Computed values

the gas-phase dissociative electron attachment e⁻ + IrMe(CO)4 → Ir(CO)4 + CH3⁻
functional: r²SCAN-D4//ωB97X-D3(BJ)
remark: not checked against measurements
E$_{th}$ (thermochemical, 0 K): 2.21 eV

I⁻ + PdI⁺ ion-pair channel of gas-phase PdI$_2$ under electron impact
functional: ωB97M-V//ωB97X-D3(BJ)
remark: not checked against measurements; unsure, as CCSD(T) disagrees; a ground state's spin is unsure
E$_{th}$ (thermochemical, 0 K): 7.04 eV

dissociative electron ionisation of an isolated AsO$_2$Br molecule giving neutral AsO$_2$, Br⁺ and 2 outgoing electrons
functional: PBE0-D3(BJ)//ωB97X-D3(BJ)
remark: not checked against measurements
E$_{th}$ (thermochemical, 0 K): 13.87 eV

ZrHCl$_2$⁺ formation from gas-phase ZrHCl$_3$ (e⁻ + ZrHCl$_3$ → ZrHCl$_2$⁺ + Cl + 2e⁻)
functional: ωB97M-V//ωB97X-D3(BJ)
remark: not checked against measurements
E$_{th}$ (thermochemical, 0 K): 12.73 eV

gas-phase dissociative ionization e⁻ + AlCl(NHMe) → AlCl + NHMe⁺ (rearranged) + 2 e⁻
functional: B2GP-PLYP-D3(BJ)//ωB97X-D3(BJ)
remark: not checked against measurements
E$_{th}$ (thermochemical, 0 K): 8.17 eV

Cl⁻ + WHCl⁺ ion-pair channel of gas-phase WHCl$_2$ under electron impact
functional: PBE0-D3(BJ)//ωB97X-D3(BJ)
remark: not checked against measurements
E$_{th}$ (thermochemical, 0 K): 9.18 eV

gas-phase dissociative electron attachment e⁻ + MgCl(OMe) → Mg(OMe)⁻ + Cl
functional: B2GP-PLYP-D3(BJ)//ωB97X-D3(BJ)
remark: not checked against measurements
E$_{th}$ (thermochemical, 0 K): 3.62 eV

dissociative electron attachment to gas-phase Si(O)H(OH) yielding SiO(OH)⁻ + H
functional: PBE0-D3(BJ)//ωB97X-D3(BJ)
remark: not checked against measurements
E$_{th}$ (thermochemical, 0 K): 1.14 eV

dissociative electron capture by gaseous WO$_2$(NH$_2$)$_2$ to form the WO$_2$(NH$_2$)⁻ anion and neutral NH$_2$
functional: ωB97M-V//ωB97X-D3(BJ)
remark: not checked against measurements
E$_{th}$ (thermochemical, 0 K): 2.41 eV

the gas-phase dissociative electron attachment e⁻ + WCl(NH2) → WCl + NH2⁻
functional: B2GP-PLYP-D3(BJ)//ωB97X-D3(BJ)
remark: not checked against measurements; a ground state's spin is unsure
E$_{th}$ (thermochemical, 0 K): 3.61 eV

gas-phase ion-pair formation e⁻ + ZrCl3(Me-amd) → ZrCl2(Me-amd)⁺ + Cl⁻ + e⁻, Me-amd: N,N'-dimethylacetamidinato
functional: r²SCAN-D4//ωB97X-D3(BJ)
remark: not checked against measurements
E$_{th}$ (thermochemical, 0 K): 7.03 eV

Cl⁻ + GaCl$_2$(CO)⁺ ion-pair channel of gas-phase GaCl$_3$(CO) under electron impact
functional: CCSD(T)//ωB97X-D3(BJ)
remark: not checked against measurements
E$_{th}$ (thermochemical, 0 K): 8.22 eV

the gas-phase ion-pair formation e⁻ + CF3Br → CF3⁺ + Br⁻ + e⁻
functional: CCSD(T)//ωB97X-D3(BJ)
remark: not checked against measurements
E$_{th}$ (thermochemical, 0 K): 8.73 eV

WCl$_4$⁺ formation from gas-phase WOCl$_4$ (e⁻ + WOCl$_4$ → WCl$_4$⁺ + O + 2e⁻)
functional: PBE0-D3(BJ)//ωB97X-D3(BJ)
remark: not checked against measurements
E$_{th}$ (thermochemical, 0 K): 14.02 eV

gas-phase dissociative ionization e⁻ + CoCl2(OMe2) → CoCl2 + Me2O⁺ + 2 e⁻
functional: ωB97M-V//ωB97X-D3(BJ)
remark: not checked against measurements
E$_{th}$ (thermochemical, 0 K): 10.61 eV

the gas-phase ion-pair formation e⁻ + AlCl(OSiMe3) → AlCl⁻ + OSiMe3⁺ (rearranged) + e⁻
functional: CCSD(T)//ωB97X-D3(BJ)
remark: not checked against measurements
E$_{th}$ (thermochemical, 0 K): 9.60 eV